* bixbyite In2O3 (Ia-3), interstitial Cu, charge +1, no free-carrier scattering, 1e20 defects/cm³: PBEsol (partly with r²SCAN force constants) + T-matrix and Boltzmann transport (remark: the same calculation in r2SCAN missed its lab check on dopants that give free carriers; the defect's scattering is probably a little low; rough, as an atom is too loosely held to be harmonic) drop in κ_lat at T = 300 K 47 %, 300 K thermal resistivity rise due to defects 69 m K/kW
* BN (F-43m), vacancy on N's site, charge +3, no free-carrier scattering, 1e20 defects/cm³: PBEsol (partly with r²SCAN force constants) + T-matrix and Boltzmann transport (remark: the same calculation in r2SCAN missed its lab check on dopants that give free carriers; the defect's scattering is probably a little low; a lower structure may have been missed; this charge state may not be the stable one) drop in κ_lat at T = 300 K 62 %, 300 K thermal resistivity rise due to defects 1.9 m K/kW
* B3 AlAs, Hf-for-Al substitution, charge state +1, free-carrier scattering neglected, defect concentration 1 × 10²⁰ cm⁻³: r²SCAN + T-matrix and Boltzmann transport (remark: this method missed its lab check on dopants that give free carriers; the defect's scattering is probably a little low) drop in κ_lat at T = 300 K 72 %, 300 K thermal resistivity rise due to defects 26 m K/kW
* α-Al2O3, La-for-Al substitution, charge q = 0, with off-site relaxation of La, n_def = 1×10²⁰ cm⁻³, avg. over directions: PBEsol (partly with r²SCAN force constants) + T-matrix and Boltzmann transport (remark: the same calculation in r2SCAN missed its lab check; may not be converged in the phonon mesh) drop in κ_lat at T = 300 K 33 %, 300 K thermal resistivity rise due to defects 13 m K/kW
* 4H-SiC, Ga-for-C substitution, 4H, hex. C site, net charge -1, 1E+20 defects/cc, excl. free-carrier scattering, orientation avg.: HSE06 (partly with r²SCAN force constants) + T-matrix and Boltzmann transport (remark: the same calculation in r2SCAN missed its lab check on dopants that give free carriers; the defect's scattering is probably a little low) drop in κ_lat at T = 300 K 62 %, 300 K thermal resistivity rise due to defects 3.4 m K/kW
* rhombohedral ZnInGaO4 (R3m, #160), interstitial Fe atom, modeled as ordered, 1 x 10^20 defects per cm^3 of charge +3 and 5 unpaired spins, ignoring phonon scattering by free carriers, mean over all directions: HSE06 (partly with r²SCAN force constants) + T-matrix and Boltzmann transport (remark: the same calculation in r2SCAN missed its lab check on dopants that give free carriers; the defect's scattering is probably a little low; leaves out scattering by the defect's spin or reorientation; the real, disordered material conducts heat much less well; probably a little high, from the phonon mesh) drop in κ_lat at T = 300 K 36 %, 300 K thermal resistivity rise due to defects 22 m K/kW
* zinc-blende GaAs (F-43m, #216), interstitial Na atom, charge state +1, free-carrier scattering neglected, defect concentration 1 × 10²⁰ cm⁻³: PBEsol (partly with r²SCAN force constants) + T-matrix and Boltzmann transport (remark: the same calculation in r2SCAN missed its lab check on dopants that give free carriers; the defect's scattering is probably a little low) drop in κ_lat at T = 300 K 23 %, 300 K thermal resistivity rise due to defects 8.2 m K/kW
* zinc-blende AlP (F-43m, #216), C-for-P substitution, charge state -1, free-carrier scattering neglected, defect concentration 1 × 10²⁰ cm⁻³: PBEsol (partly with r²SCAN force constants) + T-matrix and Boltzmann transport (remark: the same calculation in r2SCAN missed its lab check on dopants that give free carriers; the defect's scattering is probably a little low) drop in κ_lat at T = 300 K 27 %, 300 K thermal resistivity rise due to defects 4.5 m K/kW
* cubic MgO (Fm-3m, #225), Bi-for-Mg substitution, charge state +1, free-carrier scattering neglected, defect concentration 1 × 10²⁰ cm⁻³: PBEsol (partly with r²SCAN force constants) + T-matrix and Boltzmann transport (remark: the same calculation in r2SCAN missed its lab check on dopants that give free carriers; the defect's scattering is probably a little low) drop in κ_lat at T = 300 K 40 %, 300 K thermal resistivity rise due to defects 12 m K/kW
* wurtzite ZnO (P63mc, #186), P-for-O substitution, defect conc. 1E20/cm³, zero charge, 1 unpaired e⁻, directional avg.: HSE06 (partly with r²SCAN force constants) + T-matrix and Boltzmann transport (remark: the same calculation in r2SCAN missed its lab check; leaves out scattering by the defect's spin or reorientation; the change in the bonds probably reaches beyond the atoms calculated) drop in κ_lat at T = 300 K 46 %, 300 K thermal resistivity rise due to defects 16 m K/kW
* zinc-blende InAs, Ga-for-In substitution, neutral charge state, defect density 1×10²⁰ cm⁻³: PBEsol (partly with r²SCAN force constants) + T-matrix and Boltzmann transport (remark: the same calculation in r2SCAN missed its lab check; the host's gap nearly or wholly closes in this functional) drop in κ_lat at T = 300 K 18 %, 300 K thermal resistivity rise due to defects 11 m K/kW
* wurtzite AlN (P63mc, #186), interstitial Si atom, direction-averaged, q = +4, n_def = 1e20 cm⁻³, carrier-phonon scattering not included: r²SCAN + T-matrix and Boltzmann transport (remark: this method missed its lab check on dopants that give free carriers; the defect's scattering is probably a little low; rough, as an atom is too loosely held to be harmonic) drop in κ_lat at T = 300 K 69 %, 300 K thermal resistivity rise due to defects 6.4 m K/kW
* alpha-BeO, Sb-for-Be substitution, direction-averaged, q = +1, n_def = 1e20 cm⁻³, carrier-phonon scattering not included: PBEsol (partly with r²SCAN force constants) + T-matrix and Boltzmann transport (remark: the same calculation in r2SCAN missed its lab check on dopants that give free carriers; the defect's scattering is probably a little low) drop in κ_lat at T = 300 K 69 %, 300 K thermal resistivity rise due to defects 6.0 m K/kW
* cubic BAs (F-43m, #216), interstitial Mg atom, charge state +2, free-carrier scattering neglected, defect concentration 1 × 10²⁰ cm⁻³: HSE06 (partly with r²SCAN force constants) + T-matrix and Boltzmann transport (remark: the same calculation in r2SCAN missed its lab check on dopants that give free carriers; from a small supercell, whose images affect the defect strongly) drop in κ_lat at T = 300 K 89 %, 300 K thermal resistivity rise due to defects 4.9 m K/kW
* monoclinic ZrO2 (P21/c, #14), F-for-O substitution, O_3c site, defect charge +1, N_def = 1×10²⁰ cm⁻³, scattering by carriers omitted, directional average: PBEsol (partly with r²SCAN force constants) + T-matrix and Boltzmann transport (remark: the same calculation in r2SCAN missed its lab check on dopants that give free carriers; the defect's scattering is probably a little low; the host's anharmonic force constants fit less well than usual) drop in κ_lat at T = 300 K 3.2 %, 300 K thermal resistivity rise due to defects 3.0 m K/kW
* zinc-blende GeSi (F-43m, #216), Au-for-Si substitution, ordered model, q = -1, n_def = 1×10²⁰ cm⁻³, without phonon-carrier scattering: HSE06 (partly with r²SCAN force constants) + T-matrix and Boltzmann transport (remark: the same calculation in r2SCAN missed its lab check on dopants that give free carriers; rough, as its electronic state depends on the k-points; the real, disordered material conducts heat much less well; the force constants are rough) drop in κ_lat at T = 300 K 79 %, 300 K thermal resistivity rise due to defects 29 m K/kW
* Si-I, substitutional Mo atom, charge q = 0, 2S = 2, n_def = 1×10²⁰ cm⁻³: PBEsol (partly with r²SCAN force constants) + T-matrix and Boltzmann transport (remark: the same calculation in r2SCAN missed its lab check; leaves out scattering by the defect's spin or reorientation; from a small supercell, whose images affect the defect strongly) drop in κ_lat at T = 300 K 56 %, 300 K thermal resistivity rise due to defects 9.6 m K/kW
* beta-Si3N4, Be-for-Si substitution, direction-averaged, q = -2, n_def = 1e20 cm⁻³, carrier-phonon scattering not included: PBEsol (partly with r²SCAN force constants) + T-matrix and Boltzmann transport (remark: the same calculation in r2SCAN missed its lab check on dopants that give free carriers; the defect's scattering is probably a little low; the change in the bonds probably reaches beyond the atoms calculated; this method makes the pure crystal's conductivity far too high; a defect's relative effect may be much too large) drop in κ_lat at T = 300 K 20 %
* cubic BP, W-for-B substitution, defect density 1e20 cm-3, +1 charge state, 2 unpaired spins, electron-phonon scattering not included: HSE06 (partly with r²SCAN force constants) + T-matrix and Boltzmann transport (remark: the same calculation in r2SCAN missed its lab check on dopants that give free carriers; leaves out scattering by the defect's spin or reorientation; from a small supercell, whose images affect the defect strongly) drop in κ_lat at T = 300 K 79 %, 300 K thermal resistivity rise due to defects 7.0 m K/kW
* wurtzite GaN (P63mc, #186), B-for-Ga substitution, defect charge q = 0, n_def = 1 × 10^20 cm^-3, orientation-averaged: HSE06 (partly with r²SCAN force constants) + T-matrix and Boltzmann transport (remark: the same calculation in r2SCAN missed its lab check; from a small supercell, whose images affect the defect strongly) drop in κ_lat at T = 300 K 34 %, 300 K thermal resistivity rise due to defects 2.1 m K/kW
* beta-Ga2O3, oxygen vacancies, orientation-averaged, oxygen site of coordination number 4, charge state +2, defects at 1E20/cm3, phonon scattering by carriers ignored: PBEsol (partly with r²SCAN force constants) + T-matrix and Boltzmann transport (remark: the same calculation in r2SCAN missed its lab check on dopants that give free carriers; the defect's scattering is probably a little low; probably a little high, from the phonon mesh; a lower structure may have been missed; this charge state may not be the stable one) drop in κ_lat at T = 300 K 18 %, 300 K thermal resistivity rise due to defects 13 m K/kW
* C (Fd-3m), Hf on C's site, neutral, 1e20 defects/cm³: r²SCAN + T-matrix and Boltzmann transport (remark: this method missed its lab check) drop in κ_lat at T = 300 K 86 %, 300 K thermal resistivity rise due to defects 2.6 m K/kW
* monoclinic HfO2 (P21/c), Si on Hf's site, neutral, Si relaxed off the site, 1e20 defects/cm³, averaged over directions: HSE06 (partly with r²SCAN force constants) + T-matrix and Boltzmann transport (remark: the same calculation in r2SCAN missed its lab check; the host's anharmonic force constants fit less well than usual) drop in κ_lat at T = 300 K 26 %, 300 K thermal resistivity rise due to defects 27 m K/kW
* wurtzite InN (P63mc), Zn on In's site, charge -1, no free-carrier scattering, 1e20 defects/cm³, averaged over directions: HSE06 (partly with r²SCAN force constants) + T-matrix and Boltzmann transport (remark: the same calculation in r2SCAN missed its lab check on dopants that give free carriers; the defect's scattering is probably a little low) drop in κ_lat at T = 300 K 26 %, 300 K thermal resistivity rise due to defects 2.7 m K/kW